{"compound": "amorphous SiO2 surface bearing 4.1 OH groups per nm²", "system": "pentakis(dimethylamido)tantalum adsorbed on a full inhibitor layer of (dimethylamino)trimethylsilane (bound by SiMe3(NMe2) + H* → SiC3H9* + C2H7N; 2.8 per nm²), less one molecule per cell,, 1.45 nm² cell", "method": "r2SCAN+rVV10", "remark": "one patch of a glass that a learned potential made; the slab has a lower form", "shortest distance from the molecule's H to an inhibitor's Si [angstrom]": 2.90, "Ta height of the precursor above the pristine layer's top heavy atom [angstrom]": 2.1, "adsorbate net charge from Bader analysis [e]": 0.01}